Calculated properties

Compound; Symmetry; Theory; Surface energy σ [J m-2]
LiMg3Pb2(1 1 0); Ibam, No. 72; r²SCAN; 0.54